Calculated properties

crystal & symmetry & theory & result \\
\hline
Br$_8$Co$_2$PbTl & R-3 & r2SCAN+U+rVV10 & magnitude of the Co spin magnetic moment with spin-orbit coupling 2.58 μB; total spin magnetic moment with spin-orbit coupling 6.38 μB per formula unit \\
AuCoNa$_4$O$_5$ & Cmcm & r2SCAN+U & magnitude of the Co spin magnetic moment with spin-orbit coupling 2.74 μB \\
KPuO2(AsO4) & P-1 & r²SCAN & magnitude of the Pu spin magnetic moment with spin-orbit coupling 1.50 μB; total spin magnetic moment with spin-orbit coupling 1.85 μB per formula unit \\
NiO$_4$Te & P2$_1$/c & r2SCAN+U & magnitude of the Ni spin magnetic moment with spin-orbit coupling 1.71 μB \\
Ca2ThNpAs4 & P2/m & r2SCAN+rVV10 & magnitude of the Np spin magnetic moment with spin-orbit coupling 3.00 μB \\
MoTa$_4$V & P4/mmm & r²SCAN & magnitude of the V spin magnetic moment with spin-orbit coupling 1.26 μB \\
MnCu6Sn & Amm2 & r²SCAN & magnitude of the Mn spin magnetic moment with spin-orbit coupling 4.04 μB \\
Tl2FeP2O6 & C2/m & r2SCAN+U & magnitude of the Fe spin magnetic moment with spin-orbit coupling 3.50 μB \\
AcFeO$_6$Pb$_2$ & R3 & r2SCAN+U & magnitude of the Fe spin magnetic moment with spin-orbit coupling 4.01 μB \\
HfTi5In7 & Imm2 & r²SCAN & magnitude of the Hf spin magnetic moment with spin-orbit coupling 0.20 μB; magnitude of the Ti spin magnetic moment with spin-orbit coupling 0.72 μB; total spin magnetic moment with spin-orbit coupling 4.34 μB per formula unit \\
Sc$_3$Sn$_2$Y$_2$ & C2/m & r²SCAN & magnitude of the Sc spin magnetic moment with spin-orbit coupling 0.35 μB \\
GeMn$_2$Te$_4$ & Pnma & r2SCAN+rVV10 & magnitude of the Mn spin magnetic moment with spin-orbit coupling 4.36 μB \\
O$_8$P$_2$PuRb$_3$ & C2/m & r²SCAN & magnitude of the Pu spin magnetic moment with spin-orbit coupling 4.28 μB; total spin magnetic moment with spin-orbit coupling 4.86 μB per formula unit \\
B$_3$CrTa & Cmcm & r²SCAN & magnitude of the Cr spin magnetic moment with spin-orbit coupling 1.61 μB \\
GeIr$_2$Ni$_8$ & C2/m & r²SCAN & magnitude of the Ir spin magnetic moment with spin-orbit coupling 0.36 μB; total spin magnetic moment with spin-orbit coupling 4.20 μB per formula unit \\
K$_3$O$_8$P$_2$Yb & C2/m & r²SCAN & magnitude of the Yb spin magnetic moment with spin-orbit coupling 0.86 μB; total spin magnetic moment with spin-orbit coupling 0.92 μB per formula unit \\